Formula & Symmetry & System & Method & Remark & Electron affinity χ [eV] \\
\hline
huntite-type YSc$_3$(BO$_3$)$_4$ & - & (10$\bar{1}$1)-oriented surface, terminated by 2 O over Sc, from the bulk band edges & r2SCAN & - & 2.1 \\
triclinic BiHP$_4$O$_{12}$ & P$\bar{1}$, No. 2 & (010)-oriented surface, terminated by H (out of HO) over O, O, P, O (out of HO) and PO, from the bulk band edges & r2SCAN & - & 2.6 \\
orthorhombic Ba-Ca-Sn compound BaCaSn & Pnma, No. 62 & (100)-oriented surface, terminated by Ba over Ca, from the bulk band edges & r2SCAN & - & 1.6 \\
tetragonal Be$_2$SnSiAs$_4$ & I$\bar{4}$, No. 82 & (101)-oriented surface, terminated by As over Be and As, from the bulk band edges & r2SCAN & - & 4.2 \\
orthorhombic strontium copper oxide (Sr$_3$Cu$_2$O$_5$) & Immm, No. 71 & (001)-oriented surface, terminated by O over Sr, from the bulk band edges & r2SCAN & - & 1.9 \\
rhombohedral Na$_2$Hf(OH)$_6$ & R$\bar{3}$, No. 148 & (10$\bar{1}$4)-oriented surface, terminated by H over OH, NaOH and O, from the bulk band edges & r2SCAN+rVV10 & - & 0.3 \\
baryte (barium sulfate) & - & (100)-oriented surface, terminated by BaO over 3 O, from the bulk band edges & HSE06 & - & -1.5 \\
triclinic Cs(C$_2$HO$_4$)(C$_2$H$_2$O$_4$)·2H$_2$O & P$\bar{1}$, No. 2 & (100)-oriented surface, terminated by H (out of CsH$_2$) over HO, from the bulk band edges & HSE06 & - & 2.3 \\
Ba3ZrS5 & I4/mcm & (110) surface, ending in BaS2 over Ba2Zr2S4, from the bulk band edges & HSE06 & - & 2.5 \\
triclinic AuPS$_4$ & P$\bar{1}$, No. 2 & (101)-oriented surface, terminated by S over 2 S, from the bulk band edges & HSE06 & - & 4.6 \\
monoclinic Cu$_2$GaAlSe$_2$S$_2$ & C2, No. 5 & (110)-oriented surface, terminated by Se over Al, from the bulk band edges & r2SCAN & - & 3.9 \\
NpOI & P4/nmm & (001) surface, ending in I over Np, from the bulk band edges & r2SCAN+rVV10 & - & 3.1 \\
monoclinic BaCu(SeO$_3$)$_2$ & C2/c, No. 15 & (100)-oriented surface, terminated by O over Se, from the bulk band edges & r2SCAN & - & 4.0 \\
tetragonal silver magnesium aluminum selenide (AgMg$_2$AlSe$_4$) & I$\bar{4}$2m, No. 121 & (110)-oriented surface, terminated by AgAlSe$_2$ over Se, from the bulk band edges & HSE06 & - & 3.8 \\
orthorhombic cesium manganese tin telluride (Cs$_2$MnSnTe$_4$) & Fddd, No. 70 & (001)-oriented surface, terminated by Cs over 2 Te, from the bulk band edges & r2SCAN+rVV10 & - & 3.4 \\
monoclinic barium magnesium aluminum arsenide (Ba$_2$MgAl$_2$As$_4$) & C2/m, No. 12 & (20$\bar{1}$)-oriented surface, terminated by a half-occupied layer of Mg over As, from the bulk band edges & r2SCAN+rVV10 & - & 2.9 \\
monoclinic MnSeO$_3$ (manganese selenite) & P2$_1$/c, No. 14 & (010)-oriented surface, terminated by Se (out of SeO) over a half-occupied layer of Mn$_2$O$_4$, O (out of SeO), O, Mn, O, SeO, SeO, O, Mn, O and SeO, from the bulk band edges & r2SCAN+U & - & 2.3 \\
rhombohedral lanthanum titanium oxide (La$_4$Ti$_3$O$_{12}$) & R$\bar{3}$, No. 148 & (0001)-oriented surface, terminated by La over 3 O, from the bulk band edges & HSE06 & - & 1.6 \\
monoclinic Na$_2$TeO$_3$ (sodium tellurite) & P2$_1$/c, No. 14 & (001)-oriented surface, terminated by O (out of NaO$_2$) over Te (out of TeO), O (out of TeO), NaO (out of NaO$_2$), Na, Na, NaO$_2$, TeO, TeO, NaO$_2$ and Na, from the bulk band edges & HSE06 & - & 1.7 \\
NaUO2(BO3) & Pbcm & (100) surface, ending in Na over O, from the bulk band edges & HSE06 & - & 3.2 \\
orthorhombic BaNb$_2$O$_6$ (barium metaniobate) & C222$_1$, No. 20 & (110)-oriented surface, terminated by NbO$_2$ over BaNbO$_3$, from the bulk band edges & r2SCAN & - & 4.7 \\
rhombohedral TeSe$_2$ & R$\bar{3}$m, No. 166 & (10$\bar{1}$10)-oriented surface, terminated by Se over Te, from the bulk band edges & r2SCAN+rVV10 & - & 5.1 \\
orthorhombic yttrium copper oxide (YCuO$_3$) & Pnma, No. 62 & (100)-oriented surface, terminated by 2 O over Y, from the bulk band edges & r2SCAN & - & 5.7 \\
half-Heusler TiRhSb & F$\bar{4}$3m, No. 216 & (111)-oriented surface, terminated by Ti over Rh, from the bulk band edges & HSE06 & - & 2.7 \\
tetragonal Cu$_2$AlBS$_4$ & I$\bar{4}$, No. 82 & (110)-oriented surface, terminated by CuBS$_2$ over S, from the bulk band edges & HSE06 & - & 3.2 \\
Nd2HgO4 & C2/m & (001) surface, ending in O over Hg, from the bulk band edges & r2SCAN & 4f levels left out & 3.5 \\
cubic sodium tetraselenophosphate & I$\bar{4}$3m, No. 217 & (110)-oriented surface, terminated by a half-occupied layer of Na over Se, from the bulk band edges & r2SCAN & - & 2.8 \\
Sr3SiO5 & I4/mcm & (100) surface, ending in Sr over 2 O, from the bulk band edges & r2SCAN & - & -0.9 \\
BaAs2 & Pc & (001) surface, ending in BaAs over As, from the bulk band edges & r2SCAN+rVV10 & - & 3.5 \\
Ca2TeO5 & C2/c & (11-2) surface, ending in O over 2 O, from the bulk band edges & HSE06 & - & 3.5 \\
tetragonal barium strontium titanium oxide (BaSr$_3$Ti$_4$O$_{12}$) & I4mm, No. 107 & (110)-oriented surface, terminated by a half-occupied layer of O over Sr$_2$Ti$_2$O$_2$, from the bulk band edges & HSE06 & - & 3.8 \\
tetragonal barium strontium titanium oxide (Ba$_3$SrTi$_4$O$_{12}$) & I4mm, No. 107 & (100)-oriented surface, terminated by a half-occupied layer of Ti$_4$O$_8$ over Ba$_3$SrO$_4$, from the bulk band edges & r2SCAN & - & 3.6 \\